Task: estimate the r2SCAN result for the (112) face of Pd4Au3 (No. 12).
Answer: work function 5.3 eV

Task: estimate the r2SCAN result for the (01-11) face of Sc3AgGa2 (No. 164).
Answer: work function 3.5 eV

Q: What does r2SCAN give for the (105) face of La3As2Se (No. 71)?
A: The work function is 2.7 eV.

Q: What does r2SCAN give for the (221) face of ThWB4 (No. 65)?
A: The work function is 3.7 eV.

Q: What does r2SCAN give for the (112) face of Mn3Fe (No. 71)?
A: The work function is 4.6 eV.

Task: estimate the r2SCAN+rVV10 result for the (10-17) face of Ca2Pd3 (No. 166).
Answer: work function 2.8 eV

Q: What does r2SCAN give for the (001) face of TaNb2Mo2 (No. 63)?
A: The work function is 4.6 eV.

Task: estimate the r2SCAN result for the (2-1-11) face of TaGeSi (No. 153).
Answer: work function 4.4 eV

Task: estimate the r2SCAN result for the (10-12) face of ordered Hf0.75Zr0.25N (No. 194).
Answer: work function 2.7 eV

Task: estimate the r2SCAN result for the (110) face of half-Heusler MnAuSn.
Answer: work function 4.5 eV

Q: What does r2SCAN give for the (010) face of Mn2Fe3Al3 (No. 71)?
A: The work function is 4.2 eV.

Task: estimate the r2SCAN result for the (100) surface of SrPtZn (Pnma).
Answer: work function 2.3 eV

Task: estimate the r2SCAN result for the (10-10) surface of MnFe8 (R-3).
Answer: work function 4.7 eV

Task: estimate the r2SCAN+rVV10 result for the (010) surface of Sr2Pd3Bi5 (Ibam).
Answer: work function 3.7 eV

Q: What does r2SCAN+rVV10 give for the (10-12) face of Y2ScS3 (No. 164)?
A: The work function is 2.5 eV.

Task: estimate the r2SCAN result for the (111) face of Pd4AuB (No. 15).
Answer: work function 4.6 eV

Task: estimate the r2SCAN result for the (100) face of Ta2NiAs (No. 11) (spin-restricted).
Answer: work function 4.4 eV

Q: What does r2SCAN give for the (103) face of MgNi5B2 (No. 71) (spin-restricted)?
A: The work function is 4.9 eV.

Q: What does r2SCAN give for the (20-25) surface of Zr2RhAl3 (R-3m)?
A: The work function is 3.9 eV.

Task: estimate the r2SCAN+rVV10 result for the (0001) face of HgGe2Sb2 (No. 166).
Answer: work function 4.6 eV

Task: estimate the r2SCAN result for the (201) face of Hf2Zr2C3 (No. 12).
Answer: work function 3.1 eV

Q: What does r2SCAN+rVV10 give for the (001) face of AsTeSe3 (No. 11)?
A: The work function is 5.2 eV.

Q: What does r2SCAN give for the (210) face of TaNiGe (No. 62) (spin-restricted)?
A: The work function is 4.6 eV.

Q: What does r2SCAN give for the (10-12) face of Hf5Sn3 (No. 193)?
A: The work function is 4.1 eV.

Task: estimate the r2SCAN result for the (001) surface of MgHfPd (P4/nmm).
Answer: work function 2.9 eV

Q: What does r2SCAN give for the (31-1) face of Sc2Hf2N3 (No. 12)?
A: The work function is 2.8 eV.

Q: What does r2SCAN give for the (01-12) face of TiMnAs2 (No. 164)?
A: The work function is 4.6 eV.

Q: What does r2SCAN give for the (30-31) face of GdRu3B2 (No. 191)?
A: The work function is 4.0 eV.

Q: What does r2SCAN give for the (01-13) face of Ti3Ta2C4 (No. 164)?
A: The work function is 4.4 eV.

Q: What does r2SCAN give for the (301) surface of Mo2MnB2 (P4/mbm)?
A: The work function is 4.4 eV.

Q: What does r2SCAN give for the (120) face of NbMoC (No. 43)?
A: The work function is 4.4 eV.

Q: What does r2SCAN give for the (110) face of cattierite (CoS2)?
A: The work function is 5.4 eV.